formula & symmetry & system & method & remark & result & observed \\
\hline
SrHfCO & P3m1, No. 156 & - & DFT (PBEsol) & - & lowest optical phonon at the zone centre (negative if imaginary) 100.9 cm⁻¹ & - \\
chalcopyrite BeSiN2 & I-42d & +1.2% uniaxial strain along [001] & DFT (PBE) & - & static dielectric constant 9 & - \\
WSiC$_{2}$ & Pm, No. 6 & - & r2SCAN meta-GGA & - & density of states within about 0.4 eV of the Fermi level 0.285 states/eV per atom & - \\
In3Ga5Te3Se5 & P3m1 & +1.5% biaxial strain in the (0001) plane & PBE+D3(BJ) & - & strain normal to the (0001) plane -1.190 % & - \\
BaCaNb2O6 & P4/mmm & at 10 GPa & DFT (PBEsol) & - & volume 12 Å³ per atom & - \\
ordered PbZr$_{0.5}$Ti$_{0.5}$O$_{3}$ & Pmm2, No. 25 & - & MACE-MPA-0 (machine-learned potential) & without LO-TO splitting & highest zone-center phonon 738 cm⁻¹ & - \\
NaInO2 & R-3m & - & DFT (PBE) & - & lattice constant a 3.280 Å; lattice constant c 16.62 Å; density 5.463 g/cm³; mean distance to the nearest neighbour 2.291 Å; shortest distance from Na to its first shell of neighbours 2.473 Å; longest distance from Na to its first shell of neighbours 2.473 Å & a = 3.235, c = 16.35 Å (CsCl2I type) \\
Ru$_{2}$PtCuAl$_{2}$ & P4mm, No. 99 & - & DFT (PBE) & not the ground state & calculated band gap 0.0 eV & - \\
ZrV$_{3}$O$_{8}$ & C2/m, No. 12 & under uniaxial strain of -3% in the [010] direction & r2SCAN+rVV10 & - & density of states within about 0.4 eV of the Fermi level 0.394 states/eV per atom; spin polarisation near the Fermi level 99.22 %; largest spin moment on one atom 1.072 μB & - \\
TiCr$_{3}$Al$_{2}$C$_{2}$ & P3m1, No. 156 & - & DFT (PBEsol) & - & density of states within about 0.2 eV of the Fermi level 0.591 states/eV per atom & - \\
Sn$_{2}$CdSeTe$_{2}$ & P3m1, No. 156 & - & PET-OMat-S (machine-learned potential) & without LO-TO splitting & highest zone-center phonon 143 cm⁻¹ & - \\
ordered Hf$_{0.5}$Zr$_{0.5}$SiO$_{4}$ & I$\bar{4}$m2, No. 119 & -1.5% (001) biaxial strain & mBJ & - & calculated smallest direct gap 6.454 eV & - \\
PbGe5 & C2/m & -1.5% uniaxial strain along [100] & LAK & - & calculated band gap 0.0 eV & - \\
SiO$_{2}$ (silica) & I4$_{1}$/amd, No. 141 & (100) plane strained biaxially by +4.5%, remaining dimensions unchanged & BKS (force field) & - & energy relative to the unstrained cell 77.72 meV/atom; mean in-plane stress, positive in tension 30.00 GPa & - \\
scheelite-type sodium perrhenate & - & +3.6% (001) biaxial strain & r2SCAN+rVV10 & - & calculated band gap 3.9 eV & - \\
layered perovskite KLaTiO$_{4}$ & - & - & DFT (PBEsol) & - & formation energy -3.1 eV per atom & - \\
ScY2AlO6 & R3 & - & DFT (PBEsol) & - & calculated band gap 4.4 eV & - \\
TiGeSi2O8 & Imm2 & on the lattice of SnGeSi2O8 & MS2 & - & electron effective mass 1.39 electron masses & - \\
Fe$_{2}$Co$_{3}$Ag$_{3}$ & P4mm, No. 99 & under uniaxial strain of +0.75% in the [001] direction & DFT (PBEsol) & doubtful & spin polarisation near the Fermi level -51.25 % & - \\
HfSnSi$_{2}$O$_{8}$ & I$\bar{4}$m2, No. 119 & - & SevenNet-l3i5 (machine-learned potential) & - & elastic constant C44 84.09 GPa & - \\
BaCo$_{2}$CN & Fmmm, No. 69 & - & MACE-MPA-0 (machine-learned potential) & - & formation energy -0.1 eV per atom & - \\
ordered In$_{0.25}$Ga$_{0.75}$Se$_{0.5}$S$_{0.5}$ & P3m1, No. 156 & - & optB88-vdW & - & electron effective mass 0.11 electron masses & - \\
vacancy-ordered double perovskite potassium hexachlorotitanate & - & +1.6% [110] uniaxial strain, lateral dimensions fixed & PET-OMAD-S (machine-learned potential) & - & energy relative to the unstrained cell 0.518 meV/atom; uniaxial stress, positive in tension 0.382 GPa & - \\
Sc3InN4 & C2/m & -1% biaxial strain in the (001) plane & DFT (PBE) & - & lattice constant a 10.57 Å; lattice constant b 3.207 Å; lattice constant c 5.623 Å; density 5.398 g/cm³; mean distance to the nearest neighbour 2.234 Å; shortest distance from N to its first shell of neighbours 2.214 Å & - \\